Relaxed structures from a DFT study of Si on C's site near the interface of SiO2 on 4H-SiC(1-100)

They can include metastable forms and reference structures, such as a clean host or a free molecule. Learned potentials proposed many of the starting structures, and made any amorphous part.

A periodic cell (C79H4O69Si113, charge +4), relaxed in r2SCAN:
265
Lattice="12.3112 0 0 0 10.0772 0 -0.1149 0.7693 25.09" pbc="T T T"
Si 7.639 5.194 0.22
Si 4.489 5.324 0.16
C 7.769 7.094 0.221
C 1.485 7.204 0.235
C 4.609 7.221 0.153
H 3.036 10.048 0.17
Si 1.473 5.316 0.31
Si 10.755 5.177 0.396
C 10.744 7.069 0.41
Si 5.863 2.797 0.994
C 6.074 4.606 1.04
Si 2.983 2.812 1.118
Si 3.047 7.782 1.142
Si 6.163 7.777 1.071
Si 12.303 2.677 1.166
C 9.137 4.546 1.167
C 12.299 4.554 1.182
C 3.029 4.698 1.184
Si 9.218 7.748 1.247
Si 12.297 7.776 1.215
C 3.047 9.649 1.194
C 6.181 9.704 1.168
C 9.208 9.661 1.213
C 12.237 9.656 1.196
Si 9.217 2.718 1.313
Si 4.58 0.206 2.042
C 1.524 2.1 2.038
C 4.542 2.108 2.005
Si 7.685 0.079 2.134
Si 1.507 0.206 2.061
Si 10.754 0.188 2.139
C 10.75 2.081 2.098
Si 6.101 5.229 2.904
C 6.158 7.126 2.854
C 3.058 7.153 2.918
Si -0.015 5.219 2.977
Si 9.201 5.229 2.965
Si 3.042 5.27 2.963
C 9.216 7.115 2.976
C 12.296 7.116 2.958
Si 1.523 2.722 3.841
Si 4.572 2.735 3.819
C 1.52 4.607 3.849
C 4.588 4.613 3.806
C 7.649 4.59 3.789
C 10.74 4.6 3.832
Si 7.668 7.723 3.842
Si 4.598 7.76 3.805
C 1.508 9.648 3.827
C 4.603 9.652 3.805
Si 7.691 2.738 3.934
Si 10.774 2.721 3.875
Si 10.768 7.738 3.875
Si 1.523 7.759 3.852
C 7.679 9.639 3.874
C 10.749 9.627 3.872
Si 3.051 0.193 4.723
Si 6.118 0.184 4.737
C -0.013 2.089 4.723
C 3.059 2.09 4.699
C 6.131 2.078 4.654
C 9.224 2.077 4.722
Si -0.013 0.192 4.755
Si 9.229 0.178 4.775
Si 1.512 5.237 5.642
Si 4.588 5.238 5.608
Si 7.663 5.23 5.63
Si 10.75 5.235 5.633
C 1.518 7.13 5.617
C 4.603 7.132 5.575
C 7.671 7.122 5.598
C 10.754 7.122 5.626
Si -0.023 2.716 6.514
Si 3.049 2.715 6.493
Si 6.137 2.715 6.49
Si 9.217 2.718 6.539
C 3.058 4.602 6.501
C 6.123 4.596 6.469
C 9.21 4.6 6.492
C 12.277 4.602 6.511
Si -0.021 7.749 6.532
Si 3.061 7.749 6.506
Si 6.131 7.749 6.498
Si 9.219 7.746 6.52
C -0.023 9.637 6.511
C 3.053 9.638 6.485
C 6.136 9.638 6.488
C 9.218 9.635 6.519
C 4.599 2.08 7.324
C 1.507 2.085 7.367
C 7.67 2.083 7.36
C 10.757 2.092 7.404
Si 1.514 10.268 7.401
Si 4.591 10.262 7.379
Si 7.675 10.266 7.399
Si 10.76 10.269 7.425
Si 3.058 5.229 8.305
Si 6.123 5.23 8.262
Si 9.213 5.235 8.295
Si 12.268 5.233 8.31
C -0.033 7.124 8.301
C 3.065 7.122 8.277
C 6.146 7.12 8.251
C 9.214 7.125 8.279
Si 4.6 2.709 9.101
C 7.658 4.597 9.109
C 4.599 9.618 9.133
Si 1.494 2.704 9.151
Si 7.666 2.712 9.152
Si 10.756 2.72 9.215
C 1.496 4.592 9.162
C 4.611 4.596 9.176
C 10.731 4.609 9.223
Si 1.519 7.748 9.175
Si 4.622 7.735 9.162
Si 7.677 7.752 9.17
Si 10.736 7.753 9.206
C 1.506 9.634 9.167
C 7.682 9.636 9.155
C 10.759 9.642 9.188
C 3.059 2.049 9.922
C 6.113 2.071 9.971
C 9.199 2.083 10.034
Si 3.064 10.229 10.032
Si 6.13 10.265 10.016
C -0.011 2.103 10.118
Si -0.019 10.277 10.103
Si 9.218 10.277 10.067
Si 1.49 5.239 10.938
Si 7.648 5.237 10.867
C 1.523 7.129 10.944
C 4.662 7.112 10.936
C 7.682 7.134 10.943
Si 4.649 5.22 11.004
Si 10.721 5.263 11.042
C 10.716 7.154 11.004
Si 3.041 2.7 11.628
Si 6.068 2.673 11.734
Si 9.21 2.688 11.817
C 3.038 4.586 11.763
C 9.123 4.564 11.793
Si 3.112 7.696 11.797
Si -0.025 7.772 11.821
Si 6.17 7.798 11.834
C 3.075 9.567 11.811
C 6.139 9.672 11.776
C 9.22 9.694 11.85
Si -0.012 2.76 11.946
C 6.207 4.547 11.871
C -0.04 4.655 11.938
Si 9.179 7.817 11.884
C -0.019 9.632 11.89
C 4.517 2.085 12.604
C 7.605 2.111 12.649
C 1.612 2.051 12.659
C 10.737 2.09 12.728
Si 1.566 10.226 12.699
Si 4.593 10.271 12.673
Si 7.647 10.323 12.694
Si 10.76 10.297 12.795
O 8.695 4.939 13.166
O 3.287 6.918 13.247
O -0.06 7.119 13.325
Si 7.152 4.439 13.536
Si 2.993 5.327 13.477
O 6.37 7.467 13.457
O 8.973 7.548 13.513
Si 0.091 5.52 13.615
H 10.665 2.478 13.754
O 7.304 2.828 13.902
O 2.12 2.52 13.961
Si 3.765 2.76 14.14
H 4.628 9.809 14.076
O 1.56 5.243 14.217
O 1.7 9.728 14.236
O 7.603 9.696 14.205
Si 7.641 8.065 14.318
O 4.004 4.388 14.356
O 10.809 9.832 14.371
O 11.362 5.116 14.789
O 6.646 5.104 14.887
O 4.193 2.035 15.498
O 2.765 7.736 15.735
Si 1.735 8.994 15.665
O 7.622 7.756 15.914
Si 11.168 9.385 15.879
O 0.214 8.506 15.974
Si 11.316 4.681 16.328
O 11 3.086 16.396
Si 6.045 5.13 16.375
O 5.034 6.388 16.455
O 9.935 8.644 16.593
O 11.46 0.581 16.838
Si 3.948 7.505 16.821
O 2.241 10.085 16.774
Si 4.166 2.79 16.923
O 5.436 3.762 16.991
O 2.896 3.788 17.073
O 0.407 4.912 17.142
O 10.086 5.406 17.084
O 4.59 8.994 17.135
Si 8.48 8.32 17.182
O 7.342 5.242 17.314
Si 11.645 2.027 17.411
Si 3.549 10.122 17.739
O 0.844 2.42 17.831
Si 1.497 3.916 17.826
Si 8.746 5.558 17.941
O 7.739 9.602 17.927
O 4.141 1.541 17.967
O 3.2 7.058 18.206
O 8.648 7.14 18.335
O 10.888 2.176 18.885
O 8.83 4.378 19.156
O 3.135 9.553 19.216
O 1.8 4.359 19.363
Si 3.278 7.968 19.533
Si 7.994 10.082 19.453
O 9.574 9.746 19.606
O 7.9 1.724 19.767
Si 8.585 3.144 20.108
O 4.764 7.713 20.147
Si 11.432 2.061 20.383
O 11.643 8.064 20.352
O 2.057 7.526 20.485
O 7.007 9.24 20.466
Si 10.677 9.317 20.697
Si 1.23 4.346 20.853
O 11.606 10.651 20.927
O 0.195 3.067 20.986
Si 6.045 8.024 21.038
O 9.954 2.727 21.07
O 0.338 5.684 21.122
Si 0.59 7.297 21.085
O 6.883 6.591 21.21
O 8.262 4.174 21.638
O 2.433 4.13 21.943
O 9.715 9.09 21.977
Si 7.828 5.795 22.211
O 9.265 6.553 22.333
Si 9.84 3.762 22.483
O 5.493 8.31 22.528
O 0.586 7.906 22.575
Si 9.406 8.015 23.103
O 2.922 8.978 23.11
Si 2.734 4.52 23.482
Si 1.386 8.805 23.635
Si 4.462 8.926 23.594
O 4.092 5.434 23.748
O 7.382 5.474 23.729
O 0.73 10.32 23.667
O 4.978 10.491 23.728
O 7.653 0.902 23.85
O 10.462 0.991 23.898
O 1.45 5.431 23.904
O 7.999 8.264 23.916
H 10.662 5.585 24.059
O 10.663 8.208 24.098
Si 6.174 1.103 24.546
Si 11.986 1.062 24.58
O 2.87 3.276 24.565
Si 9.041 1.184 24.659
O 6.001 2.745 24.716
O -0.11 2.691 24.766
O 8.916 2.821 24.918

A periodic cell (C79H4O69Si113, charge +4), relaxed in r2SCAN:
265
Lattice="12.3112 0 0 0 10.0772 0 -0.1149 0.7693 25.09" pbc="T T T"
Si 7.566 5.178 0.101
Si 4.462 5.357 0.118
C 4.581 7.234 0.114
H 3.034 10.047 0.147
C 7.765 7.073 0.155
C 1.498 7.186 0.201
Si 10.807 5.114 0.296
Si 1.484 5.307 0.28
C 10.747 7.003 0.33
Si 5.831 2.825 0.84
Si 9.56 2.755 0.973
C 5.998 4.673 0.977
Si 6.144 7.765 1.001
Si 0.068 2.639 1.126
Si 2.987 2.814 1.097
C 9.103 4.529 1.108
Si 3.05 7.788 1.1
C 9.261 9.582 1.102
C 6.165 9.678 1.089
C -0.003 4.522 1.165
C 3.017 4.701 1.172
Si 0.001 7.747 1.157
Si 9.228 7.702 1.162
C 3.053 9.649 1.173
C 12.263 9.623 1.161
Si 1.518 0.19 2.031
Si 4.596 0.224 1.991
C 1.545 2.084 2.039
C 4.515 2.129 1.965
Si 7.58 2.192 1.983
Si 7.735 10.018 2.022
Si 10.764 0.147 2.063
C 10.817 2.058 2.062
C 6.154 7.143 2.821
Si 6.089 5.243 2.851
Si 9.186 5.219 2.935
Si 12.292 5.211 2.943
Si 3.042 5.277 2.933
C 9.22 7.107 2.927
C 12.294 7.108 2.922
C 3.06 7.163 2.897
Si 1.525 2.724 3.818
Si 4.576 2.742 3.778
Si 10.758 2.719 3.841
C 1.515 4.611 3.835
C 4.587 4.626 3.792
C 10.732 4.597 3.807
C 7.638 4.685 3.838
Si 7.669 7.716 3.809
Si 10.762 7.74 3.825
Si 1.524 7.762 3.815
Si 4.605 7.779 3.765
C 1.512 9.649 3.812
C 7.689 9.62 3.837
C 10.748 9.636 3.834
C 4.612 9.674 3.78
Si 7.677 2.833 4.059
Si -0.016 0.197 4.717
Si 3.06 0.205 4.691
Si 6.132 0.206 4.698
Si 9.223 0.196 4.733
C -0.019 2.095 4.707
C 3.06 2.102 4.691
C 6.096 2.105 4.727
C 9.241 2.098 4.768
Si 1.511 5.247 5.612
Si 10.742 5.246 5.599
Si 4.591 5.256 5.579
Si 7.658 5.288 5.624
C 1.518 7.139 5.599
C 10.752 7.135 5.599
C 4.608 7.152 5.558
C 7.674 7.161 5.603
Si -0.023 2.725 6.487
Si 3.05 2.73 6.469
Si 6.116 2.736 6.5
Si 9.236 2.73 6.536
C 3.057 4.619 6.491
C 6.12 4.623 6.478
C 9.209 4.621 6.493
C 12.271 4.613 6.496
Si -0.023 7.761 6.498
Si 3.065 7.765 6.477
Si 6.131 7.78 6.477
Si 9.22 7.773 6.494
C -0.022 9.648 6.493
C 3.058 9.654 6.473
C 6.14 9.664 6.475
C 9.224 9.657 6.503
C 4.583 2.103 7.349
C 1.507 2.098 7.359
C 7.673 2.108 7.367
C 10.772 2.105 7.419
Si 1.517 10.28 7.376
Si 4.593 10.285 7.361
Si 7.679 10.289 7.375
Si 10.764 10.282 7.402
Si 6.119 5.259 8.248
C 6.149 7.147 8.247
Si -0.039 5.249 8.28
Si 3.056 5.249 8.281
Si 9.212 5.259 8.272
C -0.033 7.136 8.285
C 3.069 7.141 8.268
C 9.216 7.145 8.268
Si 1.497 2.718 9.13
Si 4.588 2.736 9.098
Si 7.667 2.737 9.134
C 7.66 4.621 9.116
C 4.607 9.644 9.131
Si 10.781 2.729 9.192
C 1.491 4.605 9.156
C 4.609 4.622 9.181
C 10.728 4.616 9.225
Si 1.519 7.762 9.159
Si 4.624 7.761 9.151
Si 7.68 7.777 9.154
Si 10.738 7.763 9.187
C 1.512 9.649 9.158
C 7.689 9.664 9.151
C 10.767 9.651 9.182
C 3.053 2.068 9.937
C 6.116 2.099 9.973
C 9.206 2.098 10.036
Si 3.065 10.249 10.026
Si 6.137 10.292 10.01
C -0.003 2.108 10.127
Si -0.01 10.278 10.099
Si 9.233 10.281 10.058
Si 1.488 5.256 10.925
Si 7.633 5.275 10.852
C 1.521 7.142 10.936
C 4.67 7.148 10.939
C 7.683 7.161 10.938
Si 4.63 5.258 10.995
Si 10.75 5.265 11.016
C 10.71 7.149 10.996
Si 3.037 2.733 11.632
Si 6.042 2.719 11.707
Si 9.277 2.683 11.778
C 3.03 4.613 11.763
C 9.075 4.568 11.841
Si 3.107 7.721 11.795
Si -0.023 7.766 11.829
C 3.084 9.594 11.805
C 6.152 9.717 11.785
C 9.237 9.703 11.847
Si 0.001 2.767 11.932
C -0.048 4.65 11.946
C 6.203 4.581 11.882
Si 6.18 7.825 11.852
Si 9.181 7.822 11.889
C -0.012 9.629 11.889
C 4.518 2.118 12.612
C 1.627 2.05 12.695
C 7.574 2.139 12.69
C 10.737 2.075 12.749
Si 1.569 10.214 12.728
Si 4.595 10.301 12.686
Si 7.688 10.313 12.716
Si 10.785 10.272 12.829
O 8.715 4.908 13.181
O 3.283 6.949 13.24
O 12.232 7.107 13.322
Si 7.115 4.515 13.549
Si 2.985 5.364 13.484
O 6.394 7.485 13.466
O 8.972 7.531 13.506
Si 0.069 5.514 13.652
H 10.671 2.482 13.77
O 7.42 2.865 13.858
O 2.121 2.519 13.972
H 4.636 9.843 14.088
Si 3.766 2.799 14.17
O 1.556 5.25 14.208
O 1.726 9.691 14.236
O 7.637 9.698 14.213
O 4.007 4.423 14.332
Si 7.666 8.063 14.371
O 10.822 9.799 14.377
O 11.347 5.07 14.792
O 6.628 5.097 14.913
O 4.238 2.082 15.501
O 2.793 7.719 15.744
Si 1.755 8.971 15.695
O 7.647 7.765 15.945
Si 11.184 9.376 15.922
O 0.229 8.483 15.96
O 11.004 3.071 16.432
Si 11.313 4.66 16.37
Si 6.093 5.154 16.457
O 5.071 6.403 16.475
O 9.94 8.637 16.595
O 11.508 0.59 16.805
O 2.266 10.083 16.762
Si 3.975 7.514 16.855
Si 4.19 2.822 16.957
O 5.478 3.77 17.008
O 2.938 3.839 17.061
O 0.44 4.917 17.1
O 10.108 5.437 17.086
O 4.607 9.014 17.118
O 7.421 5.255 17.306
Si 8.502 8.318 17.263
Si 11.683 2.018 17.464
O 0.92 2.411 17.701
Si 1.517 3.915 17.812
Si 3.564 10.13 17.752
O 7.755 9.608 17.948
O 4.147 1.554 17.958
Si 8.806 5.514 18.044
O 3.228 7.077 18.226
O 8.682 7.123 18.375
O 11.007 2.135 18.92
O 8.912 4.344 19.177
O 3.15 9.567 19.215
O 1.788 4.335 19.346
Si 8.005 10.183 19.478
Si 3.31 7.987 19.567
O 9.58 9.766 19.597
O 7.88 1.758 19.763
O 4.797 7.754 20.153
Si 8.563 3.2 20.305
O 11.682 8.122 20.304
Si 11.275 2.132 20.517
O 2.078 7.557 20.494
O 7.014 9.292 20.468
Si 10.682 9.352 20.693
Si 1.178 4.319 20.835
O 0.191 3.053 21.007
Si 0.586 7.308 21.041
Si 6.112 8.037 21.03
O 11.548 10.686 21.018
O 9.893 2.732 21.115
O 0.351 5.705 21.063
O 6.947 6.645 21.186
O 7.769 4.121 21.432
O 2.417 4.136 21.913
O 9.704 8.957 21.929
Si 7.781 5.599 22.098
O 9.22 6.376 22.362
O 5.534 8.274 22.532
O 0.57 7.888 22.553
Si 9.366 7.859 23.009
O 2.938 8.906 23.04
Si 2.709 4.513 23.44
Si 4.471 8.904 23.536
Si 1.413 8.772 23.576
O 4.048 5.446 23.729
O 7.271 5.435 23.664
O 0.827 10.306 23.659
O 4.954 10.466 23.662
O 10.541 0.783 23.847
O 7.642 0.966 23.834
O 1.421 5.416 23.888
O 8.029 8.288 23.89
H 10.668 5.383 24.003
O 10.659 8.007 24.02
Si 12.025 1.012 24.518
Si 6.129 1.143 24.452
Si 9.108 1.141 24.51
O 5.752 2.741 24.53
O 2.826 3.285 24.555
O 9.232 2.796 24.659
O -0.088 2.641 24.75

A periodic cell (C79H4O69Si113, charge +4), relaxed in r2SCAN:
265
Lattice="12.3112 0 0 0 10.0772 0 -0.1149 0.7693 25.09" pbc="T T T"
Si 4.467 5.336 0.142
C 4.601 7.229 0.143
Si 7.603 5.185 0.155
C 7.764 7.086 0.192
C 1.485 7.192 0.219
H 3.036 10.041 0.156
Si 1.462 5.307 0.308
Si 10.718 5.136 0.444
C 10.736 7.024 0.363
Si 5.821 2.828 0.954
C 6.051 4.621 1.036
Si 6.162 7.776 1.048
Si 2.972 2.815 1.096
Si 3.047 7.778 1.129
C 6.182 9.713 1.143
Si 12.267 2.701 1.25
C 9.097 4.515 1.157
C 12.282 4.553 1.203
C 3.012 4.697 1.18
Si 9.21 7.721 1.211
Si 12.291 7.742 1.191
C 3.045 9.647 1.181
C 12.23 9.647 1.18
C 9.224 9.652 1.163
Si 9.16 2.672 1.307
Si 4.583 0.207 2.026
C 1.506 2.086 2.007
C 4.532 2.112 1.988
Si 7.697 0.092 2.084
Si 1.512 0.191 2.052
Si 10.744 0.18 2.13
C 10.726 2.076 2.107
C 6.152 7.134 2.84
Si 6.084 5.239 2.891
C 12.288 7.119 2.946
C 3.051 7.156 2.909
Si 9.182 5.224 2.956
Si 12.284 5.227 2.995
Si 3.032 5.273 2.957
C 9.212 7.113 2.954
Si 1.51 2.724 3.84
Si 4.559 2.744 3.806
C 1.51 4.608 3.846
C 4.577 4.619 3.8
C 7.633 4.601 3.788
C 10.723 4.603 3.83
Si 7.663 7.732 3.821
Si 1.519 7.76 3.846
Si 4.594 7.764 3.796
C 1.5 9.649 3.815
C 4.599 9.659 3.791
C 7.681 9.658 3.837
Si 10.758 2.726 3.884
Si 10.756 7.737 3.866
C 10.74 9.627 3.859
Si 7.673 2.779 4.023
C 6.115 2.083 4.648
Si 3.047 0.196 4.715
Si 6.116 0.187 4.722
C 3.048 2.093 4.684
C 9.21 2.082 4.723
C 12.287 2.091 4.717
Si -0.021 0.192 4.751
Si 9.218 0.181 4.767
Si 1.505 5.241 5.644
Si 4.578 5.246 5.606
Si 7.654 5.249 5.639
Si 10.739 5.242 5.636
C 1.51 7.133 5.608
C 4.596 7.139 5.565
C 7.666 7.137 5.583
C 10.747 7.127 5.617
Si -0.03 2.722 6.516
Si 3.038 2.721 6.49
Si 6.125 2.726 6.505
C 3.051 4.607 6.496
C 6.114 4.605 6.466
C 9.199 4.609 6.492
C 12.268 4.607 6.506
Si -0.028 7.753 6.531
Si 3.055 7.754 6.503
Si 6.124 7.758 6.494
Si 9.212 7.754 6.519
C -0.03 9.641 6.503
C 3.046 9.643 6.475
C 6.133 9.646 6.473
C 9.211 9.642 6.509
Si 9.211 2.729 6.557
C 4.587 2.086 7.319
C 1.5 2.09 7.362
C 7.661 2.09 7.36
C 10.752 2.097 7.402
Si 1.508 10.273 7.4
Si 4.585 10.267 7.374
Si 7.668 10.271 7.398
Si 10.754 10.274 7.425
C 6.141 7.128 8.243
Si 3.05 5.235 8.308
Si 6.116 5.239 8.267
Si 9.206 5.244 8.303
Si 12.261 5.239 8.313
C 3.06 7.128 8.27
C 9.208 7.133 8.274
C 12.272 7.13 8.295
Si 4.592 2.717 9.107
C 7.651 4.605 9.107
C 4.595 9.626 9.125
Si 1.487 2.71 9.155
Si 7.659 2.72 9.161
Si 10.751 2.727 9.222
C 1.489 4.598 9.158
C 4.604 4.603 9.173
C 10.725 4.615 9.221
Si 4.617 7.742 9.163
Si 1.513 7.754 9.176
Si 7.671 7.759 9.174
Si 10.73 7.759 9.21
C 1.501 9.64 9.161
C 7.677 9.643 9.15
C 10.754 9.648 9.185
C 3.052 2.056 9.921
C 6.105 2.079 9.97
C 9.194 2.088 10.033
Si 3.059 10.236 10.033
Si 6.124 10.272 10.018
C -0.016 2.108 10.117
Si -0.023 10.281 10.108
Si 9.213 10.282 10.071
Si 1.483 5.244 10.944
Si 7.641 5.245 10.873
C 1.517 7.135 10.939
C 4.66 7.12 10.934
C 7.677 7.141 10.941
Si 4.644 5.228 11.011
Si 10.718 5.268 11.048
C 10.71 7.16 11.002
Si 3.036 2.707 11.635
Si 6.061 2.682 11.742
Si 9.207 2.692 11.823
C 3.032 4.594 11.759
C 9.119 4.568 11.789
Si 3.108 7.705 11.795
Si -0.03 7.776 11.825
Si 6.168 7.807 11.846
C 3.072 9.575 11.804
C 6.134 9.68 11.773
C 9.216 9.7 11.848
C 6.203 4.556 11.871
C -0.045 4.659 11.94
Si 9.172 7.824 11.893
C -0.021 9.636 11.89
Si -0.017 2.764 11.956
C 4.511 2.092 12.606
C 7.601 2.117 12.647
C 1.609 2.053 12.664
C 10.733 2.092 12.732
Si 1.566 10.226 12.713
Si 4.589 10.28 12.675
Si 7.644 10.329 12.698
Si 10.758 10.296 12.808
O 8.694 4.947 13.157
O 3.284 6.929 13.24
O 12.242 7.119 13.321
Si 7.154 4.451 13.549
Si 2.989 5.339 13.48
O 6.372 7.483 13.463
O 8.965 7.556 13.514
Si 0.078 5.522 13.633
H 10.661 2.481 13.759
O 7.3 2.836 13.896
O 2.118 2.533 13.958
H 4.625 9.812 14.075
Si 3.763 2.773 14.15
O 1.557 5.252 14.211
O 1.721 9.707 14.235
O 7.6 9.706 14.203
O 4.007 4.401 14.342
Si 7.642 8.075 14.347
O 10.811 9.808 14.365
O 11.354 5.109 14.794
O 6.657 5.125 14.89
O 4.189 2.055 15.504
Si 1.75 8.976 15.678
O 2.784 7.718 15.751
O 7.63 7.78 15.936
Si 11.175 9.376 15.89
O 0.224 8.492 15.961
O 11.009 3.087 16.408
Si 11.318 4.68 16.351
Si 6.1 5.14 16.405
O 5.066 6.386 16.472
O 9.941 8.644 16.602
O 11.488 0.585 16.804
Si 3.979 7.502 16.837
O 2.262 10.068 16.776
Si 4.2 2.813 16.936
O 5.494 3.752 16.972
O 2.966 3.854 17.104
O 0.439 4.92 17.111
O 10.116 5.434 17.107
O 4.613 8.999 17.123
Si 8.49 8.326 17.229
O 7.402 5.25 17.314
Si 11.696 2.023 17.406
O 0.932 2.403 17.667
Si 3.575 10.128 17.737
Si 1.521 3.909 17.787
O 7.754 9.621 17.946
O 4.158 1.551 17.959
Si 8.79 5.534 18.018
O 3.248 7.066 18.232
O 8.667 7.14 18.364
O 11.035 2.165 18.888
O 8.895 4.377 19.194
O 3.18 9.566 19.219
O 1.744 4.295 19.354
Si 7.992 10.199 19.458
Si 3.329 7.986 19.553
O 9.573 9.808 19.614
O 7.859 1.782 19.764
O 4.8 7.736 20.195
Si 8.542 3.222 20.281
O 11.68 8.126 20.32
Si 11.285 2.115 20.462
O 2.089 7.559 20.495
O 7.012 9.317 20.472
Si 10.672 9.354 20.686
Si 1.164 4.323 20.834
Si 0.6 7.319 21.034
Si 6.116 8.068 21.043
O 11.554 10.689 21.017
O 9.884 2.696 21.085
O 0.14 3.071 21.079
O 0.349 5.713 21.089
O 6.98 6.691 21.257
O 7.836 4.141 21.492
O 2.393 4.133 21.929
O 9.702 8.964 21.935
Si 7.806 5.63 22.147
O 9.262 6.379 22.458
O 5.54 8.353 22.546
O 0.591 7.89 22.558
Si 9.388 7.894 23.053
O 2.937 8.966 23.096
Si 2.698 4.515 23.45
Si 10.701 3.42 23.492
Si 1.409 8.769 23.598
Si 4.478 8.937 23.57
O 4.036 5.447 23.744
O 7.293 5.442 23.713
O 0.781 10.315 23.665
O 4.946 10.52 23.732
O 10.491 0.929 23.823
O 7.644 0.972 23.847
O 1.384 5.377 23.923
O 8.034 8.308 23.922
H 10.662 5.252 24.135
O 10.667 8.13 24.055
Si 6.152 1.129 24.524
Si 11.985 0.951 24.559
Si 9.057 1.133 24.593
O 2.834 3.27 24.55
O 11.997 2.728 24.701
O 5.992 2.77 24.696
O 9.225 2.846 24.782
